Calculated properties

bixbyite yttrium(III) oxide, point defect Zr_Y, charge 0, spin 1/2, on the Y site with 6 O at a mean 2.28 Å, about C3 symmetry, nucleus: Y with 6 O at 2.25 to 2.32 Å, 3.5 Å from the atom with the most spin, mean of 3 alike by HSE06 (remark: hardly checked against measurements for such a metal; the isotropic part lacks core polarization) → principal ⁸⁹Y hyperfine value (smallest in size) -2.98 MHz, principal ⁸⁹Y hyperfine value (middle in size) -3.17 MHz, principal ⁸⁹Y hyperfine value (largest in size) -3.39 MHz
ordered Hf0.5Zr0.5O2 (Pc), (Y_Zr + C_O) complex, polar orthorhombic phase, Hf and Zr in alternate (001) planes, charge 0, spin 1/2, on the O site with 2 Hf and 1 Zr at a mean 2.11 Å, about C1 symmetry, nucleus: Y with 7 O at 2.16 to 2.99 Å and 1 C at 2.52 Å, part of the defect, 2.52 Å from the atom with the most spin by HSE06 (remark: this charge is never the stable one; the isotropic part lacks core polarization) → principal ⁸⁹Y hyperfine value (smallest in size) -34.4 MHz, principal ⁸⁹Y hyperfine value (middle in size) -34.7 MHz, principal ⁸⁹Y hyperfine value (largest in size) -48.0 MHz
monoclinic HfO2 (P21/c), Y on Hf's site next to Y on Hf's site, charge -1, spin 1/2, about C1 symmetry, nucleus: Y with 7 O at 2.17 to 2.34 Å, part of the defect, 2.33 Å from the atom with the most spin by HSE06 (remark: a lower, rearranged state exists; the isotropic part lacks core polarization) → principal ⁸⁹Y hyperfine value (smallest in size) 3.97 MHz, principal ⁸⁹Y hyperfine value (middle in size) 4.10 MHz, principal ⁸⁹Y hyperfine value (largest in size) 4.46 MHz